Formula  Space group  Theory  Average distance between Cd and its 8 nearest neighbours [angstrom]
Cd3Zn2Sc6Si  Amm2  r2SCAN meta-GGA  2.981